{"compound": "pyrochlore Os₂Cd₂O₇", "method": "r2SCAN", "crystal density [g/cm^3]": 8.99, "E_compound − E_competing phases [meV/atom]": -87, "cohesive energy per atom [eV/atom]": 4.72}
{"compound": "Li₂RbAs", "space_group": "Pmmn", "method": "HSE06", "computed Eg^dir [eV]": 1.25}
{"compound": "Hf₄UN₅", "space_group": "R3̄m", "method": "r2SCAN", "ΔHf [eV/atom]": -1.85}
{"compound": "CsRb2YF6", "space_group": "R3", "method": "r2SCAN", "ΔHf [eV/atom]": -3.57}